Simulation summary

We ran r2SCAN meta-GGA on Cu dopant on the Si lattice site at the Shockley partial with 90° between its line and Burgers vector in Si (silicon) (space group Fd-3m) (Burgers vector 1/6⟨112⟩, line along ⟨110⟩, glide plane (111), core structure: glide set, with the double-period reconstruction, one defect per 15.4 Å of line) and found that its distance between copper and its closest atom in the bulk, charge -1 is 2.28 angstrom and its Löwdin atomic charge on Cu in the bulk (q = -1) is 0.78 e.

We ran LAK on r2SCAN geometries on a Zn atom (bonded to 3 O; to 4 O without the defect; 1.67 Å from the defect) at an O vacancy with one H 2.7 Å away (charge -1; as H on metal; the missing O was bonded to 1 In, 1 Ga and 1 Zn; the metals nearest to the vacant site are Ga at 1.6 Å, Zn at 1.7 Å, In at 2.3 Å, Zn at 3.2 Å and Zn at 3.7 Å) in amorphous In-Ga-Zn oxide (In:Ga:Zn = 5:1:6) (remark: such values missed their lab check; a learned potential made the glass; it may ionize in a larger cell; metals trap two of the electrons, and in HSE06 such forms are almost never as stable as charge +1) and found that its C_Q(⁶⁷Zn) is 10.9 MHz.

We ran rev-vdW-DF2 on a bilayer of GaSe-type In2SSe (Se-In-In-S from the bottom) on GaSe-type In2SSe (S-In-In-Se from the bottom) in AbbA AbbA stacking (sites labeled bottom to top, uppercase for anions and lowercase for cations) (remark: not checked against measurements; sensitive to the choice of valence shells) and found that its sliding energy measured from the AbbA BccB registry is 82.33 meV per unit cell and its interlayer separation measured between the facing planes of atoms is 3.747 angstrom.

We ran r2SCAN-D4/SMD//B3LYP-D4 on aqueous Ge–Ge bond scission in the Ge model cluster GeH2(GeH3)–GeH3 by HF (6 additional explicit waters, etchant concentration 1 mol/L, direct mechanism with no adduct formation, alternative to the lowest-energy path located) (remark: this method missed its lab check; rough, as a constrained structure stands in for a saddle; ωB97M-V's barriers for Ge and SiGe are far above those from measured etch rates) and found that its Gibbs free energy barrier at 25 °C (largest rise from the reactants or any preceding minimum) is 158.6 kJ mol⁻¹.

When a Si dangling bond (backed by three Si, a centre of the Pb family) near the interface of SiO2 on (001)-oriented Si (structure model 3) (0.9 Å into the Si from interface 1, total charge 0, reaction: Si-F → bare Si + F in a nearby bond) is calculated with RPBE (remark: one path at one site in one model; not checked against measurements), the ΔE = E_final − E_initial is 1.85 eV.

We ran r2SCAN meta-GGA on Ge on Si's site near the interface of nitrided SiO2 on the polar faces of 4H-SiC (3.2 Å into 4H-SiC from interface 1, Si face (0001) of 4H-SiC against nitrided SiO2) (remark: one site in one model; shallow levels aren't counted) and found that its charge state stable throughout the bandgap of 4H-SiC is 0.00 e.

We ran HSE06 hybrid DFT on V_O near the interface of HfO2/SiO2 on Si0.75Ge0.25(001) pseudomorphically strained to Si (a-SiO2 region, 2.5 Å from interface 1 (top face of Si0.75Ge0.25(001) facing SiO2), 2-fold coordinated to Si) (remark: one site in one model; one charge is only metastable; this method missed its lab check) and found that its trap energy E_T − E_V for the +2/0 transition, with respect to the Si0.75Ge0.25 valence band is -1.25 eV, its CTL (+2/0) depth below the Si0.75Ge0.25 CBM is 2.16 eV, its E(+2/0) − E_V, with E_V of amorphous SiO2 is 2.78 eV, its trap level (+2/0) below E_C of a-SiO2 is 4.69 eV, its E(+2/0) − E_V, with E_V of amorphous HfO2 is 2.20 eV and its trap level (+2/0) below E_C of a-HfO2 is 3.35 eV.

We ran LAK with a full core hole on r2SCAN geometries on a hydroxyl's O at interstitial H (charge +1) in InGaZnO4 (amorphous, quench rate = 270 K/ps) (remark: such values missed their lab check; a learned potential made the glass; some sites include a lasting rearrangement of the glass) and found that its 36-site average of the O K-edge NEXAFS centroid shift with respect to the same atom in the defect-free cell is 0.91 eV, its lowest value over 36 sites of the oxygen K-edge X-ray absorption centroid shift, referenced to the same atom without the defect is 0.34 eV, its shift in the center of gravity of the O K-edge absorption spectrum relative to the same atom in the defect-free structure, highest value among 36 sites is 1.57 eV, its 1σ scatter of the O K-edge XAS center-of-gravity shift over 36 sites is 0.28 eV, its O K-edge XAS center-of-mass shift vs. the same atom with no defect (avg. of the 7 sites with 2 O–In and 1 O–Zn bonds) is 0.87 eV and its O K-edge XAS center-of-mass shift vs. the same atom with no defect (avg. of the 4 sites with 1 O–In and 1 O–Ga bonds) is 1.11 eV.

When one F atom captured by the C monovacancy in AlTa2C (space group P63/mmc) (fluorine with 3 Ta and 3 Al in its coordination shell) is calculated with r2SCAN+rVV10 on rescaled r2SCAN geometries (remark: not checked against measurements; a site further from the vacancy may bind it more), the vacancy trapping energy of interstitial fluorine neglecting zero-point energy (positive when trapping is favorable) is -0.88 eV and the F–vacancy binding energy (relative to interstitial F, positive for attraction, with r2SCAN ZPE correction) is -0.91 eV.

When the band of the Hf-N stretch of NH2 bonded to Hf (one mode per cell) at the reacting site before the step N-HfCl2(NH2)* + NH3 → N-HfCl(NH2)2* + HCl (earlier: HfCl4 binds at N-H and loses Cl as HCl, then NH3 replaces the grafted group's Cl with NH2, releasing HCl) on β-Si3N4(0001) with 6.0 NH2 and 6.0 NH per nm² (1.5 nm² cell) is calculated with r2SCAN+rVV10 (remark: not checked against measurements; less sure, as it couples to atoms that were held), the infrared band strength per cell for out-of-plane polarisation is 1.1 km/mol.

When the etch step (*Ge)GeI3 + I(g) → *Ge• + GeI4(g) (I• breaking the last Ge-Ge back bond) on H-terminated Ge(111) with one H per top-layer Ge atom (1.25 nm² surface cell) is calculated with HSE06-D3(BJ)//r2SCAN+rVV10 with a ωB97M-V cluster correction (remark: not checked against measurements; without the halogen atom's spin-orbit coupling), the adsorption energy of the reactant in the initial state, negative when bound is -0.45 eV.

When a C atom (in C4H11O3Ti; bonded to 3 H and C; one of 2 alike) of the adsorbed product of the step O-Ti(OEt)3* + H2O → O-Ti(OH)(OEt)2* + EtOH (earlier: Ti(OEt)4 monomer binds at O-H and loses OEt as EtOH) on hydroxylated anatase TiO2(001), with 4.7 terminal OH per nm² (coverage 0.78 per nm²) is calculated with r2SCAN on r2SCAN+rVV10 geometries (remark: the real surface's full reconstruction is left out; the product may have lower forms), the Bader charge on C in the ground state is 0.12 e, the Bader atomic charge q(C) in the core-hole final state, hole charge counted is -1.07 e, the number of electrons gained by the adsorbate on core-hole formation from Bader analysis, which overestimates the charge transfer is 0.12 and the difference between the highest and lowest initial-state C 1s shifts of like atoms is 0.20 eV.

We ran RPBE//rev-vdW-DF2 on N2H4 adsorbed on Mo(110) precovered with 4.5 N(CH3)2 per nm² (1.12 nm² cell) (remark: the same calculation in rev-vdW-DF2 missed its lab check on clean surfaces; the layer rearranges into a higher form than its reference, and a lower one may exist) and found that its E_ad (negative = bound) is 0.15 eV and its change in E_ads with respect to the pristine surface (positive = less strongly bound) is 1.06 eV.

We ran LAK ΔSCF on r2SCAN geometries on a Zn atom (with a share of the trapped electrons; neighbours O at 2.05, 2.14 and 2.26 Å; nearest metal Zn at 2.42 Å; 4.21 Å from the defect) at an O vacancy holding one H (charge -1; as H on metal; the missing O was bonded to 1 Ga and 2 Zn; nearest metals Ga at 1.7 Å, Zn at 2.0 Å, Zn at 2.3 Å, Zn at 2.8 Å and Ga at 3.6 Å) in amorphous Ga-Zn oxide (Ga:Zn = 1:1) (remark: not checked against measurements; a learned potential made the glass; it may ionize in a larger cell; metals trap two of the electrons; without the cell's charged background, about 0.2 eV higher per unit of positive charge) and found that its Zn 2p chemical shift in binding energy, referenced to the average of all Zn sites in the defect-free film is -0.20 eV.

We ran PBEsol ΔSCF on r2SCAN+rVV10 geometries on a surface Ir atom (bonded to 9 Ir, and to O of the adsorbate; 0.1 Å above the adsorbate-free surface's top heavy atom; one of 4 alike) beside the adsorbed product of the step MoO2Cl2 → MoOCl2* + O* on clean Ir(111) (coverage 0.98 × 10¹⁴ cm⁻²) (remark: its lab check passed, but had no case like this; the product may have lower forms) and found that its Ir 4f7/2 core-level binding energy relative to E_F (calibrated against one experimental peak) is 60.59 eV and its Ir 4f7/2 core-level shift with respect to the substrate line is -0.21 eV.

We ran RPBE on r2SCAN+rVV10 geometries on an MFM capacitor at V = 0 (film: Pca21 ZrO2 (001), both electrodes: Mo (110)) (8 cation planes, bcc Mo electrodes strained to the film, abrupt interfaces, single domain, P relative to cubic fluorite, top interface with 1/2 O removed and 1/2 N added per outermost cation, P pointing toward the top interface) (remark: not checked against measurements; includes any change in the interface's reconstruction) and found that its energy change from the stoichiometric interface (relative to O2 and N2 at 0 K, uncorrected) is 2.13 eV per O replaced.

When osmium diffusing by the vacancy mechanism in Hf (hafnium) (space group P63/mmc) (occupying the Hf lattice site, associated with a missing Hf atom) is calculated with r2SCAN meta-GGA (remark: not checked against measurements), the E_m in the (001) plane is 1.08 eV, the upper bound on the 3D migration barrier is 1.27 eV, the energy of the highest solute–vacancy exchange transition state above the lowest-energy solute–vacancy pair is 1.08 eV and the E_b(solute–vacancy), with E_b > 0 for attraction is 0.21 eV.

When C on As's site next to Ga on As's site in zinc-blende GaAs (space group F-43m) (in its lowest form at each charge) is calculated with r2SCAN meta-GGA (remark: the spin is unsure), the lowest principal elastic dipole moment at charge -1 and E_F = E_v (positive sign: defect expands the lattice) is -17.7 eV, the intermediate principal value of the force dipole tensor (elastic dipole, positive for dilation of the crystal) in the -1 charge state, E_F at the valence band top is -8.0 eV and the highest principal component of the elastic dipole tensor, P_max (charge state -1, Fermi level at the valence band maximum, positive for expansion of the host) is -6.6 eV.

When an ordered alloy with Si on 1 of 8 In sites in InP (space group F-43m) (neutral In7SiP8 cell of symmetry F-43m, in shear on (111) along [11-2], other stresses relaxed) is calculated with r2SCAN meta-GGA (remark: on a k-mesh that may miss the band edges), the computed energy gap between the highest occupied and lowest unoccupied states at 0% shear strain (vanishing if the guest species supplies carriers) is 0.00 eV, the computed energy gap between the highest occupied and lowest unoccupied states at 1.4% shear strain (vanishing if the guest species supplies carriers) is 0.00 eV, the computed energy gap between the highest occupied and lowest unoccupied states at 3.5% shear strain (vanishing if the guest species supplies carriers) is 0.00 eV, the computed energy gap between the highest occupied and lowest unoccupied states at 7% shear strain (vanishing if the guest species supplies carriers) is 0.00 eV, the computed energy gap between the highest occupied and lowest unoccupied states at 10.5% shear strain (vanishing if the guest species supplies carriers) is 0.00 eV and the computed energy gap between the highest occupied and lowest unoccupied states at 14% shear strain (vanishing if the guest species supplies carriers) is 0.00 eV.

We ran transition-state theory with Eckart tunneling on PBE0-D3(BJ)//ωB97X-D3(BJ) on the gas-phase proton-transfer reaction InCl2I + HI → InClI2 + HCl (remark: the same calculation in ωB97M-V missed its lab check on rates; overstated, as the saddle lies below the reactants) and found that its log10(k_∞/cm³ molecule⁻¹ s⁻¹) at 100 °C is -10.1, its log10(k_∞/cm³ molecule⁻¹ s⁻¹) at 200 °C is -10.7, its log10(k_∞/cm³ molecule⁻¹ s⁻¹) at 300 °C is -11.1 and its log10(k_∞/cm³ molecule⁻¹ s⁻¹) at 400 °C is -11.4.

When an O atom (bonded to 1 In and 3 Zn; 3.55 Å from the defect) at an O vacancy (charge 0; the missing O was bonded to 2 In and 1 Zn; nearest metals Zn at 1.2 Å, In at 1.9 Å, In at 2.1 Å, Zn at 3.2 Å and Zn at 3.4 Å) in a-In-Zn-O (cation ratio In:Zn = 1:3) is calculated with LAK on r2SCAN geometries (remark: such values missed their lab check; a learned potential made the glass; the sign means little, as η is near 1), the ¹⁷O C_Q is -1.95 MHz.

We ran RPBE on rescaled rev-vdW-DF2 geometries on substitutional Zr at a site 4.5 Å below the Ti(0001) surface (remark: the same calculation in rev-vdW-DF2 missed its lab check on pure metals; magnetic, but relaxed without spin) and found that its Zr_Ti defect formation energy with chemical potentials from solid Zr and solid Ti is 0.18 eV.

We ran LAK on r2SCAN geometries on Cd-doped InAlP2 (P-4m2, 3.12% of Al sites substituted, 3.4×10²⁰ cm⁻³) (neutral dopants arranged periodically in an ordered alloy, fixed undoped r2SCAN cell, without spin-orbit interaction) (remark: the same calculation in HSE06 missed its lab check) and found that its optical m* (undoped host, RBA, same hole density p) is 0.636 m0 and its unscreened ħω_p (undoped host, rigid bands, same hole concentration) is 0.859 eV.

We ran r2SCAN with semicore states on an O atom (bonded to 4 Ga at 1.90 to 2.25 Å) in a-Ga-Zn-O (cation ratio Ga:Zn = 5:1) (non-defective cell, melt-quench realization 5) (remark: such values missed their lab check; a learned potential made the glass; the sign means little, as η is near 1) and found that its ¹⁷O C_Q is -3.29 MHz.

We ran rev-vdW-DF2 on the reaction SiI3OCH3* → SiI2OCH3* + I* on Si-terminated HfSi(210) (axes b < c < a) (remark: not checked against measurements; an adsorbate has partly split) and found that its ΔE_rxn (species adsorbed separately) is -0.92 eV.

When a Re adatom on Au(100) is calculated with r2SCAN+rVV10 (remark: this method missed its lab check on metal adatoms; one such structure, met by chance), the E_ad from the free atom, after surface incorporation or rearrangement is -4.541 eV.

When gaseous SnHMe3 (name: hydridotrimethyltin) is calculated with binary-encounter-Bethe (BEB) theory on G0W0 levels//ωB97X-D3(BJ) (remark: this method missed its lab check), the maximum total electron-impact ionization cross section is 14.5 Å².

We ran r2SCAN+rVV10 on the reaction H2O → OH* + H* (dissociative adsorption) on adsorbate-free InAs(110) (1.57 nm² surface cell) (remark: this method missed its lab check on barriers) and found that its activation barrier relative to the adsorbed state is 1.59 eV, its relative energy of the transition state (zero = separated reactants) is 0.71 eV and its backward reaction barrier is 0.51 eV.

When a surface O atom (bonded to H and Zn, and to Ga of the adsorbate; 0.6 Å above the adsorbate-free surface's top heavy atom) beside the adsorbed product of the step O-H* + GaCl3 → O-GaCl2* + HCl on hydroxylated wz-ZnO(0001) (5.6 μ-OH nm⁻²) (coverage 0.92 × 10¹⁴ cm⁻²) is calculated with r2SCAN ΔSCF on r2SCAN+rVV10 geometries (remark: its lab check passed, but had no case like this; the slab has an unscreened polarization field; the slab's own field lowers the top's lines by roughly 0.2 eV against the substrate's; the product may have lower forms), the O 1s binding energy (referenced to the vacuum level of the adsorbate-free surface, calibrated to one measured line) is 535.52 eV, the O 1s core-level shift with respect to the substrate line is 2.25 eV and the initial-state O 1s chemical shift referenced to the substrate signal is 0.99 eV.

We ran r2SCAN with a full core hole on an O atom (neighbours Ga at 1.85 Å (which has 4 O), Zn at 2.04 Å (4 O), In at 2.11 Å (5 O), Zn at 2.26 Å (4 O); 3.52 Å from the defect) at an O vacancy (charge +2; the missing O was bonded to 1 In, 1 Ga and 1 Zn; nearest metals Ga at 1.8 Å, Zn at 2.1 Å, In at 2.4 Å, Zn at 3.3 Å and In at 3.4 Å) in amorphous In-Ga-Zn-O (In:Ga:Zn = 5:1:3) (remark: such values missed their lab check; a learned potential made the glass) and found that its change in oxygen K-edge X-ray absorption onset energy from that of the same atom without the defect is 0.56 eV and its defect-induced shift of the same atom's O K-edge absorption centroid is -0.45 eV.

We ran optB88-vdW//rev-vdW-DF2 on HCOOH adsorbed on Ru(0001) precovered with 1.3 chd per nm² (1.59 nm² cell, chd: 1,3-cyclohexadiene) (remark: the same calculation in rev-vdW-DF2 missed its lab check on clean surfaces; the search may have missed a lower arrangement of the layer; the clean surface's cell may differ in width) and found that its change in E_ads with respect to the pristine surface (positive = less strongly bound) is 0.03 eV.

When nitrogen on a phosphorus site at a coherent twin boundary (CTB) on (111) in GaP (gallium phosphide) (space group F-43m) (rotation twin, q = 0) is calculated with r2SCAN (VASP), the Q_Bader(N), site nearest the fault plane is -1.4 e, the d_min(N–Ga) at the site closest to the fault plane is 2.061 angstrom, the distance of the N atom from its nominal position when occupying the site nearest the fault plane is 0.00 angstrom, the Bader charge of N far from the fault is -1.4 e, the shortest N–Ga bond length far from the fault is 2.061 angstrom and the distance of the N atom from its ideal site in the bulk-like region far from the fault is 0.00 angstrom.